First-principles data

| Crystal | Space group | Method | Result |
|---|---|---|---|
| HfScC | Pmmn | r2SCAN | energy of formation -0.7 eV/atom |
| SnBiAcO₆ | P3̄1c | r2SCAN | elastic constant (C11) 217 GPa; elastic constant (C12) 113 GPa; elastic constant (C13) 83.0 GPa; elastic constant (C33) 142 GPa; elastic constant (C44) 54.5 GPa; elastic constant (C15) 20.6 GPa |
| WAg₂S₄ | P4̄2m | r2SCAN+rVV10 | electron density of states mass 2.1 m_e; effective density of conduction states at 300 K 7.4e+19 per cm³; distance to the next conduction band 0.28 eV; hole mass 0.79 m_e; hole density of states mass 0.97 m_e; effective density of valence states at 300 K 2.4e+19 per cm³ |
| Ga₂PtCo | P4/mmm | r2SCAN | states at the Fermi level 0.33 per eV per atom |